Simulation summary

formula & case & theory & remark & isotropic hyperfine constant a(²⁹Si) [MHz] & anisotropic ²⁹Si hyperfine constant b (A∥ = a + 2b) [MHz] \\
\hline
elemental silicon-I & Fe interstitial, charge 0, spin 1, about Td symmetry, nucleus: Si with 4 Si at 2.35 to 2.36 Å, 4.52 Å from the atom with the most spin, mean of 12 alike & HSE06 & the isotropic part lacks core polarization & -1.63 & -0.36 \\